{"formula": "reaction AlH(CH3)2* → AlH(CH3)* + CH3* on Al/Sc-terminated Al3Sc(111) precovered with 2.5 acac per nm²", "case": "2.03 nm² cell, acac: acetylacetonate", "xc": "rev-vdW-DF2", "remark": "this method missed its lab check on clean surfaces' barriers", "activation barrier relative to the adsorbed reactant [eV]": 0.37, "reverse barrier height, Eb,rev, from products at infinite separation on the surface [eV]": 0.87, "transition-state level on the energy profile, with the gas-phase reactant as zero [eV]": -1.01}